First-principles data

| formula | system | theory | remark | molecular E_ads, negative for exothermic adsorption [eV] |
|---|---|---|---|---|
| methylated a-SiO2 (SiOCH model) with 2.8 Si-CH3 and 1.4 OH per nm² | phenylphosphonic acid adsorbed, 1.45 nm² cell | rev-vdW-DF2//r2SCAN+rVV10 | not checked against measurements; one patch of a glass that a learned potential made; the slab may have a lower form | -1.32 |